formula & system & method & remark & quadrupole coupling C_Q of ¹⁷O [MHz] & field-gradient asymmetry η \\
\hline
non-crystalline InGaZnO4 formed by cooling at 3 kelvin per picosecond & O atom (bonded to 1 Ga and 2 Zn; 3.61 Å from the defect) at an O vacancy (charge +2; the missing O was bonded to 3 In and 1 Zn; nearest metals In at 2.2 Å, In at 2.3 Å, In at 2.6 Å, Zn at 2.7 Å and Ga at 3.1 Å) & r2SCAN meta-GGA & such values missed their lab check; a learned potential made the glass & 5.11 & 0.43 \\